Computed values

Crystal & Space group & System & Theory & Remark & Result \\
\hline
Pt3Cd3Ga2 & Pmm2 & +0.8% uniaxial strain along [001] & DFT (PBE) & - & N(E) within ~0.2 eV of E_F 0.329 states/eV per atom; strain energy per atom 0.156 meV/atom; stress along the uniaxial loading direction (positive for tension) 0.411 GPa \\
VNiP & F-43m & +1.2% shear, axes [001] and [110] & DFT (PBE) & - & N(E) within ~0.2 eV of E_F 0.853 states/eV per atom; average Fermi velocity 1.800 10⁵ m/s; spin polarisation near the Fermi level 58.12 %; highest spin moment of any atom 1.505 Bohr magnetons \\
orthorhombic PdGe & - & ε_[001] = -1.5%, uniaxial & DFT (PBE) & doubtful: the k-mesh, or the interpolation on it, may be too coarse & N(E) within ~0.2 eV of E_F 0.247 states/eV per atom \\
Co2AgPd2Si5 & P4mm & - & WC & - & N(E) within ~0.2 eV of E_F 0.511 states/eV per atom \\
Cu2AgSn & Fm-3m & +1.5% biaxial strain parallel to (001) & DFT (PBEsol) & - & N(E) within ~0.2 eV of E_F 0.218 states/eV per atom; average Fermi velocity 12.11 10⁵ m/s; strain energy per atom 0.911 meV/atom; mean biaxial stress (tension positive) 0.221 GPa \\
Ni2GeSi & Pmn21 & -1% biaxial strain parallel to (001) & DFT (PBEsol) & - & N(E) within ~0.2 eV of E_F 0.299 states/eV per atom; mean biaxial stress (tension positive) -2.718 GPa \\
AgIn & P-6m2 & ε_[11-20] = +2.25%, uniaxial & DFT (PBE) & - & N(E) within ~0.2 eV of E_F 0.316 states/eV per atom; average Fermi velocity 10.95 10⁵ m/s; strain energy per atom 1.320 meV/atom; stress along the uniaxial loading direction (positive for tension) 0.481 GPa \\
1T-PtSe2 & P-3m1 & +1.6% biaxial strain in the (0001) plane & PBE+D3(BJ) & - & N(E) within ~0.2 eV of E_F 0.241 states/eV per atom; strain energy per atom 6.033 meV/atom; mean biaxial stress (tension positive) 3.030 GPa \\
WNb2C3 & P-3m1 & -1% biaxial strain in the (0001) plane & DFT (PBEsol) & - & N(E) within ~0.2 eV of E_F 0.412 states/eV per atom \\
MnFePdNi & Pmm2 & - & DFT-LDA & - & N(E) within ~0.2 eV of E_F 1.319 states/eV per atom; average Fermi velocity 2.025 10⁵ m/s; spin polarisation near the Fermi level 35.45 %; highest spin moment of any atom 2.383 Bohr magnetons \\
BaSrRu2O6 & Amm2 & - & r2SCAN meta-GGA & - & N(E) within ~0.2 eV of E_F 0.612 states/eV per atom \\
SrNiSnH & P4/nmm & +2.4% biaxial strain in the (100) plane & DFT-LDA & - & N(E) within ~0.2 eV of E_F 0.352 states/eV per atom; strain energy per atom 6.258 meV/atom; mean biaxial stress (tension positive) 2.284 GPa \\
IrAgCuIn & Pmmm & - & DFT (PBEsol) & - & N(E) within ~0.2 eV of E_F 0.269 states/eV per atom; average Fermi velocity 6.821 10⁵ m/s \\
TiC & P3m1 & - & DFT (PBEsol) & - & N(E) within ~0.2 eV of E_F 0.572 states/eV per atom \\
Si4Ge3C & P-43m & - & revTPSS & doubtful & N(E) within ~0.2 eV of E_F 0.061 states/eV per atom \\
ZnAl2SiO6 & P4/mmm & - & DFT (PBEsol) & - & N(E) within ~0.2 eV of E_F 0.144 states/eV per atom \\